First-principles data

| compound | symmetry | case | method | volume [Å³ per atom] |
|---|---|---|---|---|
| Ti4CO | P2/m, No. 10 | - | DFT-LDA | 12.0 |
| yttrium hafnium nitride (YHf2N3) | P-3m1, No. 164 | - | r²SCAN+D3(BJ)-ATM | 12.3 |
| Sr2Cd4AlInSi2 | C2, No. 5 | at 1 GPa | HSE06 hybrid DFT | 23.6 |
| intermetallic Sc4Ir2Au | R-3m, No. 166 | - | HSE06 hybrid DFT | 19.2 |